DFT results

Cu5InO4 in C2/c
functional: r²SCAN
average volume per atom: 12.3 Å3/atom

vanadium trioxide in Ibca
functional: r²SCAN+U
formation energy ΔEcp relative to the most competing phases: -45 meV/atom

Gd3TiO6 in Cmc21
functional: r²SCAN+U
remark: the magnetic order is undecided
maximum local magnetic moment: 6.86 μ_B
saturation magnetization: 0.00 T
energy gain of the FM state over the most stable alternative spin configuration: -9 meV per magnetic atom

Nb3V2O8 in P-1
functional: HSE06
computed Eg: 0.23 eV

rock salt ThGe
functional: r²SCAN+rVV10
ΔHf: -0.90 eV/atom

InTi2S4 in Fd-3m
functional: r²SCAN
net magnetization: 0.00 μB per atom

Au2SnO4 in C2/c
functional: r²SCAN+rVV10
ΔHf: -0.82 eV/atom

GaZr3N5 in P21/c
functional: r²SCAN
net magnetization: 0.00 μB per atom

CrAgGe2 in Pbcm
functional: r²SCAN
theoretical density: 7.15 g/cm^3
formation energy ΔEcp relative to the most competing phases: 180 meV/atom
cohesive energy Ec: 3.35 eV/atom
electronic density of states at the Fermi level N(EF): 0.32 per eV per atom

defect chalcopyrite zinc aluminum selenide(100) surface
functional: r²SCAN
surface energy: 0.56 J m⁻²

HfTaN3 in Pnma, (121) surface
functional: r²SCAN
ionization potential: 5.89 eV

Rb2Cr2Te2S in P2/m
functional: r²SCAN+rVV10
shear modulus G: 14 GPa
Young's modulus (Y): 36 GPa